Relaxed structures from a DFT study of Al(Me-amd)(C2H5)2 adsorbed on Al-terminated NiAl(100)

They can include metastable forms and reference structures, such as a clean host or a free molecule. Learned potentials proposed many of the starting structures, and made any amorphous part.

A slab (Al73C8H19N2Ni54), relaxed in rev-vdW-DF2 with the first 72 atoms held:
156
Lattice="12.2214 0 0 0 12.2214 0 0 0 27.5" pbc="T T F"
Al 2.037 0 6
Al 6.111 0 6
Al 10.184 0 6
Al 0 2.037 6
Al 4.074 2.037 6
Al 8.148 2.037 6
Al 2.037 4.074 6
Al 6.111 4.074 6
Al 10.184 4.074 6
Al 0 6.111 6
Al 4.074 6.111 6
Al 8.148 6.111 6
Al 2.037 8.148 6
Al 6.111 8.148 6
Al 10.184 8.148 6
Al 0 10.184 6
Al 4.074 10.184 6
Al 8.148 10.184 6
Ni 0 0 7.44
Ni 4.074 0 7.44
Ni 8.148 0 7.44
Ni 2.037 2.037 7.44
Ni 6.111 2.037 7.44
Ni 10.184 2.037 7.44
Ni 0 4.074 7.44
Ni 4.074 4.074 7.44
Ni 8.148 4.074 7.44
Ni 2.037 6.111 7.44
Ni 6.111 6.111 7.44
Ni 10.184 6.111 7.44
Ni 0 8.148 7.44
Ni 4.074 8.148 7.44
Ni 8.148 8.148 7.44
Ni 2.037 10.184 7.44
Ni 6.111 10.184 7.44
Ni 10.184 10.184 7.44
Al 2.037 0 8.881
Al 6.111 0 8.881
Al 10.184 0 8.881
Al 0 2.037 8.881
Al 4.074 2.037 8.881
Al 8.148 2.037 8.881
Al 2.037 4.074 8.881
Al 6.111 4.074 8.881
Al 10.184 4.074 8.881
Al 0 6.111 8.881
Al 4.074 6.111 8.881
Al 8.148 6.111 8.881
Al 2.037 8.148 8.881
Al 6.111 8.148 8.881
Al 10.184 8.148 8.881
Al 0 10.184 8.881
Al 4.074 10.184 8.881
Al 8.148 10.184 8.881
Ni 0 0 10.321
Ni 4.074 0 10.321
Ni 8.148 0 10.321
Ni 2.037 2.037 10.321
Ni 6.111 2.037 10.321
Ni 10.184 2.037 10.321
Ni 0 4.074 10.321
Ni 4.074 4.074 10.321
Ni 8.148 4.074 10.321
Ni 2.037 6.111 10.321
Ni 6.111 6.111 10.321
Ni 10.184 6.111 10.321
Ni 0 8.148 10.321
Ni 4.074 8.148 10.321
Ni 8.148 8.148 10.321
Ni 2.037 10.184 10.321
Ni 6.111 10.184 10.321
Ni 10.184 10.184 10.321
Al 2.031 4.069 11.749
Al 6.053 8.122 11.738
Al 10.179 8.15 11.746
Al 8.159 10.207 11.742
Al 10.194 0.028 11.761
Al 4.102 2.005 11.79
Al 0.009 2.059 11.752
Al 8.156 2.056 11.804
Al 6.122 4.043 11.805
Al 10.164 4.094 11.793
Al 4.059 6.112 11.778
Al 8.132 6.07 11.779
Al 12.179 6.116 11.774
Al 2.026 8.155 11.786
Al 0.036 10.191 11.769
Al 4.07 10.184 11.789
Al 2.083 12.22 11.771
Al 6.13 12.218 11.809
Ni 8.082 8.149 13.035
Ni 0.05 0.049 13.154
Ni 2.049 2.069 13.225
Ni 10.229 2.078 13.243
Ni 4.047 4.038 13.2
Ni 12.219 4.082 13.227
Ni 1.959 6.082 13.179
Ni 12.161 8.157 13.247
Ni 6.123 10.132 13.196
Ni 10.225 10.218 13.191
Ni 6.161 1.966 13.341
Ni 6.09 6.082 13.286
Ni 10.111 6.159 13.315
Ni 4.018 8.181 13.349
Ni 2.094 10.188 13.318
Ni 8.191 12.199 13.266
Ni 8.148 4.115 13.394
Ni 4.179 12.164 13.358
Al 2.049 0.044 14.555
Al 10.259 0.014 14.598
Al 0.029 2.046 14.629
Al 4.093 2.019 14.629
Al 2.025 4.084 14.627
Al 6.061 4.056 14.648
Al 3.994 6.072 14.569
Al 12.175 6.113 14.647
Al 1.945 8.086 14.613
Al 6.086 8.121 14.555
Al 10.125 8.213 14.572
Al 8.211 10.096 14.577
Al 0.028 10.244 14.596
Al 8.216 2.018 14.653
Al 10.214 4.109 14.657
Al 8.101 6.258 14.715
Al 4.1 10.194 14.765
Al 6.25 12.104 14.791
N 8.936 8.816 16.047
C 8.018 7.665 16.394
N 6.577 8.221 16.473
H 3.018 9.492 16.703
Al 6.204 10.213 16.787
H 10.118 10.372 16.848
C 3.903 10.133 16.908
H 5.891 6.29 17.087
H 4.663 7.555 17.136
H 2.543 11.831 17.098
C 9.572 9.488 17.212
C 5.727 7.355 17.328
H 4.208 0.01 17.527
H 9.527 6.689 17.568
C 3.451 11.433 17.587
C 8.472 6.981 17.681
H 10.301 8.833 17.716
H 4.396 9.492 17.666
H 7.912 6.054 17.863
H 8.831 9.823 17.949
H 8.245 12.116 18.341
H 6.668 0.678 18.392
H 5.931 7.508 18.401
H 8.387 7.614 18.583
H 3.201 11.277 18.649
C 6.571 10.73 18.688
C 7.265 12.092 18.845
H 7.163 9.938 19.181
H 5.611 10.748 19.233
H 7.432 0.137 19.901

A slab (Al73C8H19N2Ni54), relaxed in rev-vdW-DF2 with the first 72 atoms held:
156
Lattice="12.2214 0 0 0 12.2214 0 0 0 27.5" pbc="T T F"
Al 2.037 0 6
Al 6.111 0 6
Al 10.184 0 6
Al 0 2.037 6
Al 4.074 2.037 6
Al 8.148 2.037 6
Al 2.037 4.074 6
Al 6.111 4.074 6
Al 10.184 4.074 6
Al 0 6.111 6
Al 4.074 6.111 6
Al 8.148 6.111 6
Al 2.037 8.148 6
Al 6.111 8.148 6
Al 10.184 8.148 6
Al 0 10.184 6
Al 4.074 10.184 6
Al 8.148 10.184 6
Ni 0 0 7.44
Ni 4.074 0 7.44
Ni 8.148 0 7.44
Ni 2.037 2.037 7.44
Ni 6.111 2.037 7.44
Ni 10.184 2.037 7.44
Ni 0 4.074 7.44
Ni 4.074 4.074 7.44
Ni 8.148 4.074 7.44
Ni 2.037 6.111 7.44
Ni 6.111 6.111 7.44
Ni 10.184 6.111 7.44
Ni 0 8.148 7.44
Ni 4.074 8.148 7.44
Ni 8.148 8.148 7.44
Ni 2.037 10.184 7.44
Ni 6.111 10.184 7.44
Ni 10.184 10.184 7.44
Al 2.037 0 8.881
Al 6.111 0 8.881
Al 10.184 0 8.881
Al 0 2.037 8.881
Al 4.074 2.037 8.881
Al 8.148 2.037 8.881
Al 2.037 4.074 8.881
Al 6.111 4.074 8.881
Al 10.184 4.074 8.881
Al 0 6.111 8.881
Al 4.074 6.111 8.881
Al 8.148 6.111 8.881
Al 2.037 8.148 8.881
Al 6.111 8.148 8.881
Al 10.184 8.148 8.881
Al 0 10.184 8.881
Al 4.074 10.184 8.881
Al 8.148 10.184 8.881
Ni 0 0 10.321
Ni 4.074 0 10.321
Ni 8.148 0 10.321
Ni 2.037 2.037 10.321
Ni 6.111 2.037 10.321
Ni 10.184 2.037 10.321
Ni 0 4.074 10.321
Ni 4.074 4.074 10.321
Ni 8.148 4.074 10.321
Ni 2.037 6.111 10.321
Ni 6.111 6.111 10.321
Ni 10.184 6.111 10.321
Ni 0 8.148 10.321
Ni 4.074 8.148 10.321
Ni 8.148 8.148 10.321
Ni 2.037 10.184 10.321
Ni 6.111 10.184 10.321
Ni 10.184 10.184 10.321
Al 0.015 2.029 11.746
Al 4.042 6.106 11.744
Al 10.184 12.207 11.745
Al 6.104 0.011 11.811
Al 4.097 2.025 11.814
Al 8.141 2.038 11.77
Al 2.052 4.069 11.777
Al 6.107 4.058 11.757
Al 10.188 4.076 11.758
Al 8.168 6.116 11.753
Al 12.206 6.102 11.775
Al 10.176 8.139 11.788
Al 2.027 8.153 11.791
Al 6.114 8.195 11.762
Al 0.004 10.178 11.774
Al 4.079 10.205 11.794
Al 8.128 10.186 11.793
Al 2.051 12.212 11.771
Ni 6.08 6.139 13.027
Ni 8.187 0.022 13.218
Ni 12.19 0 13.208
Ni 2.037 2.034 13.201
Ni 10.223 2.01 13.167
Ni 12.207 4.04 13.207
Ni 8.159 4.087 13.206
Ni 2.032 6.101 13.225
Ni 12.193 8.129 13.242
Ni 4.078 8.165 13.218
Ni 10.178 10.19 13.233
Ni 10.176 6.075 13.316
Ni 8.129 8.132 13.281
Ni 2.066 10.175 13.284
Ni 6.151 2.14 13.355
Ni 4.116 4.087 13.354
Ni 6.053 10.181 13.38
Ni 4.08 12.16 13.362
Al 1.984 0.016 14.564
Al 10.191 0.005 14.625
Al 6.173 0.058 14.614
Al 0.006 2.025 14.62
Al 4.064 2.029 14.649
Al 8.222 2.065 14.623
Al 10.189 4.009 14.61
Al 2.007 4.053 14.612
Al 6.177 4.268 14.631
Al 0.008 6.069 14.629
Al 8.114 6.1 14.592
Al 4.051 6.155 14.585
Al 6.115 8.056 14.63
Al 10.175 8.158 14.647
Al 8.142 10.195 14.63
Al 12.214 10.183 14.604
Al 1.956 8.132 14.67
Al 4.029 10.105 14.811
N 6.88 5.572 16.078
C 6.039 6.828 16.368
N 4.569 6.47 16.492
H 8.033 4.02 16.923
Al 3.198 7.888 16.866
C 4.141 10.287 16.878
H 5.094 10.856 16.912
H 4.736 4.415 17.107
H 2.983 12.107 17.153
C 7.495 4.918 17.265
C 4.275 5.36 17.439
H 2.036 10.633 17.422
H 3.188 5.18 17.467
H 7.652 7.749 17.481
H 4.428 9.441 17.547
C 6.579 7.533 17.609
C 3.031 11.085 17.569
H 8.231 5.57 17.762
H 6.086 8.503 17.754
H 6.748 4.604 18.008
H 4.615 5.593 18.46
H 6.461 6.957 18.543
H 3.195 11.187 18.655
C 2.641 7.885 18.776
H 1.826 8.628 18.846
H 2.144 6.911 18.941
H 4.17 9.114 19.771
H 4.458 7.375 19.908
C 3.667 8.14 19.89
H 3.2 8.143 20.888

A slab (Al73C8H19N2Ni54), relaxed in rev-vdW-DF2 with the first 72 atoms held:
156
Lattice="12.2214 0 0 0 12.2214 0 0 0 27.5" pbc="T T F"
Al 2.037 0 6
Al 6.111 0 6
Al 10.184 0 6
Al 0 2.037 6
Al 4.074 2.037 6
Al 8.148 2.037 6
Al 2.037 4.074 6
Al 6.111 4.074 6
Al 10.184 4.074 6
Al 0 6.111 6
Al 4.074 6.111 6
Al 8.148 6.111 6
Al 2.037 8.148 6
Al 6.111 8.148 6
Al 10.184 8.148 6
Al 0 10.184 6
Al 4.074 10.184 6
Al 8.148 10.184 6
Ni 0 0 7.44
Ni 4.074 0 7.44
Ni 8.148 0 7.44
Ni 2.037 2.037 7.44
Ni 6.111 2.037 7.44
Ni 10.184 2.037 7.44
Ni 0 4.074 7.44
Ni 4.074 4.074 7.44
Ni 8.148 4.074 7.44
Ni 2.037 6.111 7.44
Ni 6.111 6.111 7.44
Ni 10.184 6.111 7.44
Ni 0 8.148 7.44
Ni 4.074 8.148 7.44
Ni 8.148 8.148 7.44
Ni 2.037 10.184 7.44
Ni 6.111 10.184 7.44
Ni 10.184 10.184 7.44
Al 2.037 0 8.881
Al 6.111 0 8.881
Al 10.184 0 8.881
Al 0 2.037 8.881
Al 4.074 2.037 8.881
Al 8.148 2.037 8.881
Al 2.037 4.074 8.881
Al 6.111 4.074 8.881
Al 10.184 4.074 8.881
Al 0 6.111 8.881
Al 4.074 6.111 8.881
Al 8.148 6.111 8.881
Al 2.037 8.148 8.881
Al 6.111 8.148 8.881
Al 10.184 8.148 8.881
Al 0 10.184 8.881
Al 4.074 10.184 8.881
Al 8.148 10.184 8.881
Ni 0 0 10.321
Ni 4.074 0 10.321
Ni 8.148 0 10.321
Ni 2.037 2.037 10.321
Ni 6.111 2.037 10.321
Ni 10.184 2.037 10.321
Ni 0 4.074 10.321
Ni 4.074 4.074 10.321
Ni 8.148 4.074 10.321
Ni 2.037 6.111 10.321
Ni 6.111 6.111 10.321
Ni 10.184 6.111 10.321
Ni 0 8.148 10.321
Ni 4.074 8.148 10.321
Ni 8.148 8.148 10.321
Ni 2.037 10.184 10.321
Ni 6.111 10.184 10.321
Ni 10.184 10.184 10.321
Al 0.009 2.019 11.745
Al 0.015 10.198 11.747
Al 6.119 0.001 11.808
Al 10.191 -0.001 11.754
Al 8.125 2.04 11.786
Al 4.098 2.06 11.804
Al 2.059 4.068 11.772
Al 6.092 4.059 11.8
Al 10.162 4.073 11.761
Al 0.002 6.109 11.764
Al 4.064 6.115 11.785
Al 8.146 6.111 11.774
Al 10.162 8.146 11.761
Al 2.061 8.151 11.769
Al 6.094 8.168 11.801
Al 4.099 10.17 11.808
Al 8.127 10.18 11.785
Al 2.04 12.217 11.755
Ni 4.077 0.015 13.186
Ni 2.018 1.993 13.185
Ni 10.228 2.009 13.165
Ni 12.198 4.043 13.164
Ni 6.105 6.116 13.222
Ni 12.196 8.168 13.164
Ni 2.024 10.221 13.209
Ni 10.229 10.207 13.155
Ni 8.17 12.215 13.235
Ni 8.098 4.083 13.269
Ni 2.022 6.097 13.251
Ni 10.215 6.111 13.254
Ni 8.105 8.138 13.274
Ni 0.022 12.217 13.29
Ni 6.108 2.11 13.445
Ni 4.095 4.089 13.401
Ni 4.11 8.162 13.414
Ni 6.126 10.123 13.444
Al 1.967 8.192 14.538
Al 6.113 0.007 14.636
Al 8.237 2.032 14.597
Al 12.215 2.042 14.623
Al 1.962 4.003 14.568
Al 10.196 4.029 14.581
Al 4.011 6.125 14.634
Al 8.232 6.11 14.601
Al 12.215 6.103 14.63
Al 10.203 8.19 14.589
Al 8.249 10.186 14.607
Al 12.212 10.17 14.624
Al 10.196 12.217 14.631
Al 2.07 0.002 14.655
Al 4.013 2.014 14.673
Al 4.032 10.239 14.67
Al 6.14 4.207 14.766
Al 6.15 8.023 14.776
H 2.635 5.89 16.181
C 7.517 6.109 16.499
N 6.536 4.886 16.621
N 6.534 7.329 16.63
C 3.309 6.087 17.04
H 7.913 3.316 17.133
H 7.903 8.897 17.173
H 2.927 8.243 17.26
H 9.245 5.229 17.437
H 9.246 6.987 17.436
H 6.202 3.002 17.503
C 6.981 3.781 17.505
Al 5.279 6.104 17.451
C 6.97 8.425 17.532
H 6.187 9.199 17.536
H 3.136 5.15 17.615
C 8.596 6.108 17.57
H 1.601 7.215 17.84
C 2.7 7.295 17.78
H 7.145 4.104 18.544
H 8.228 6.109 18.61
H 7.126 8.087 18.568
H 3.085 7.389 18.806
C 5.385 6.072 19.437
H 4.722 3.994 19.748
H 6.433 5.912 19.747
H 5.128 7.069 19.84
H 3.428 5.187 19.92
C 4.498 5.01 20.112
H 4.625 4.992 21.207

A slab (Al73C8H19N2Ni54), relaxed in rev-vdW-DF2 with the first 72 atoms held:
156
Lattice="12.2214 0 0 0 12.2214 0 0 0 27.5" pbc="T T F"
Al 2.037 0 6
Al 6.111 0 6
Al 10.184 0 6
Al 0 2.037 6
Al 4.074 2.037 6
Al 8.148 2.037 6
Al 2.037 4.074 6
Al 6.111 4.074 6
Al 10.184 4.074 6
Al 0 6.111 6
Al 4.074 6.111 6
Al 8.148 6.111 6
Al 2.037 8.148 6
Al 6.111 8.148 6
Al 10.184 8.148 6
Al 0 10.184 6
Al 4.074 10.184 6
Al 8.148 10.184 6
Ni 0 0 7.44
Ni 4.074 0 7.44
Ni 8.148 0 7.44
Ni 2.037 2.037 7.44
Ni 6.111 2.037 7.44
Ni 10.184 2.037 7.44
Ni 0 4.074 7.44
Ni 4.074 4.074 7.44
Ni 8.148 4.074 7.44
Ni 2.037 6.111 7.44
Ni 6.111 6.111 7.44
Ni 10.184 6.111 7.44
Ni 0 8.148 7.44
Ni 4.074 8.148 7.44
Ni 8.148 8.148 7.44
Ni 2.037 10.184 7.44
Ni 6.111 10.184 7.44
Ni 10.184 10.184 7.44
Al 2.037 0 8.881
Al 6.111 0 8.881
Al 10.184 0 8.881
Al 0 2.037 8.881
Al 4.074 2.037 8.881
Al 8.148 2.037 8.881
Al 2.037 4.074 8.881
Al 6.111 4.074 8.881
Al 10.184 4.074 8.881
Al 0 6.111 8.881
Al 4.074 6.111 8.881
Al 8.148 6.111 8.881
Al 2.037 8.148 8.881
Al 6.111 8.148 8.881
Al 10.184 8.148 8.881
Al 0 10.184 8.881
Al 4.074 10.184 8.881
Al 8.148 10.184 8.881
Ni 0 0 10.321
Ni 4.074 0 10.321
Ni 8.148 0 10.321
Ni 2.037 2.037 10.321
Ni 6.111 2.037 10.321
Ni 10.184 2.037 10.321
Ni 0 4.074 10.321
Ni 4.074 4.074 10.321
Ni 8.148 4.074 10.321
Ni 2.037 6.111 10.321
Ni 6.111 6.111 10.321
Ni 10.184 6.111 10.321
Ni 0 8.148 10.321
Ni 4.074 8.148 10.321
Ni 8.148 8.148 10.321
Ni 2.037 10.184 10.321
Ni 6.111 10.184 10.321
Ni 10.184 10.184 10.321
Al 8.152 2.043 11.748
Al 4.072 6.116 11.746
Al 2.014 8.137 11.741
Al 4.099 10.241 11.738
Al 2.037 0.005 11.79
Al 6.109 0.016 11.777
Al 0.002 1.992 11.772
Al 4.065 2.047 11.787
Al 2.03 4.037 11.771
Al 6.106 4.117 11.774
Al 10.164 4.066 11.752
Al 8.129 6.131 11.793
Al 12.195 6.099 11.762
Al 10.166 8.138 11.803
Al 6.15 8.164 11.779
Al 0.004 10.166 11.807
Al 8.176 10.174 11.803
Al 10.216 12.195 11.79
Ni 4.069 8.21 13.036
Ni 8.182 0.029 13.203
Ni 10.15 2.025 13.224
Ni 6.139 2.116 13.178
Ni 12.174 4.023 13.16
Ni 4.066 4.134 13.247
Ni 8.14 4.077 13.225
Ni 2.007 6.073 13.191
Ni 10.147 6.067 13.245
Ni 2.091 10.172 13.196
Ni 4.038 0.051 13.348
Ni 2.033 1.978 13.329
Ni 6.065 6.184 13.314
Ni 0.022 8.102 13.262
Ni 10.252 10.136 13.33
Ni 6.137 10.209 13.285
Ni 8.108 8.148 13.392
Ni 0.059 12.116 13.359
Al 6.147 0.082 14.567
Al 12.174 2.022 14.555
Al 4.135 2.127 14.615
Al 8.136 2.051 14.627
Al 10.174 4.045 14.63
Al 1.981 4.05 14.598
Al 6.11 4.121 14.648
Al 12.211 6.037 14.602
Al 4.011 6.17 14.574
Al 2.126 8.082 14.581
Al 4.098 10.205 14.558
Al 8.166 10.235 14.644
Al 10.202 12.201 14.629
Al 8.114 6.082 14.655
Al 10.205 8.082 14.653
Al 5.965 8.197 14.707
Al 0.11 10.046 14.779
Al 2.028 12.192 14.772
N 3.419 7.359 16.054
C 4.569 8.28 16.39
N 4.002 9.715 16.482
H 2.836 0.98 16.747
Al 1.998 10.072 16.771
C 2.109 0.157 16.916
H 1.851 6.218 16.896
H 5.941 10.431 17.03
H 0.582 1.701 17.124
H 4.655 11.634 17.145
C 2.766 6.729 17.233
C 4.883 10.573 17.315
H 12.177 0.068 17.395
H 5.578 6.773 17.54
C 0.832 0.716 17.559
H 3.415 5.976 17.706
C 5.278 7.826 17.664
H 2.671 11.826 17.698
H 6.202 8.394 17.833
H 2.482 7.474 17.989
H 4.778 10.354 18.389
H 0.948 0.865 18.645
H 4.661 7.899 18.578
H 0.885 8.711 18.633
C 1.332 9.721 18.619
H 0.466 10.399 18.73
H 3.126 9.192 19.775
C 2.28 9.899 19.813
H 2.713 10.913 19.85
H 1.772 9.737 20.778
